Simulation summary

crystal  system  method  net spin on all the F atoms [electrons]  net spin on all the Hf atoms [electrons]  net spin on all the Nb atoms [electrons]  net spin on all the O atoms [electrons]
monoclinic HfO2  substitutional Nb on the Hf site neighboring the F interstitial, charge -1, spin 1/2, about C1 symmetry  PBEsol on HSE06 geometries  0.01  0.05  0.73  0.20